Computed values

* trigonal CrGeZr in P31m, neutral zirconium on the chromium site, 27-atom supercell, referenced to the pure elements: PET-OMat-S (machine-learned potential) formation enthalpy -0.06 eV
* trigonal As6BiK3Se12 in P-3, neutral interstitial selenium, 44-atom supercell, referenced to the pure elements: PBEsol+D3 (remark: doubtful: it includes the strain energy of another functional's geometry) formation enthalpy 0.31 eV
* rhombohedral S5Se3Zn8 in R3m, neutral zinc vacancy (site 8 of 8), 48-atom supercell, referenced to the pure elements: r2SCAN formation enthalpy 4.31 eV
* BaPtBi in P-6m2, neutral Pt-on-Bi antisite, 24-atom cell, from the pure elements: HSE06 (remark: doubtful: it includes the strain energy of another functional's geometry) formation enthalpy 1.32 eV
* trigonal HfPt2S3Se3 in P3m1, neutral selenium vacancy (site 1 of 3), 36-atom supercell, referenced to the pure elements: rVV10 formation enthalpy 1.87 eV
* tetragonal P5ScY4 in I4/m, neutral interstitial phosphorus, 30-atom supercell, referenced to the pure elements: SCAN+rVV10 (remark: doubtful: it includes the strain energy of another functional's geometry) formation enthalpy 2.53 eV
* rhombohedral AuPd2RhSc4 in R-3m, neutral palladium on the gold site, 32-atom supercell, referenced to the pure elements: r2SCAN formation enthalpy -0.08 eV
* Ta3W3Mo in Cm, neutral Ta vacancy (site 3 of 3), 28-atom cell, from the pure elements: PBEsol formation enthalpy 4.05 eV